Within DFT (r2SCAN), Ti5Ge3C (space group P63/mcm, #193) is found to have a mean Bader atomic volume of titanium of 10.3 Å^3, a mean Bader atomic volume of germanium of 22.0 Å^3 and a mean Bader atomic volume of carbon of 12.2 Å^3.
Cu3Te2 (space group P-421m) was studied in DFT (r2SCAN), where its mean Bader atomic volume of copper equals 14.3 Å^3 and its mean Bader atomic volume of tellurium equals 29.6 Å^3.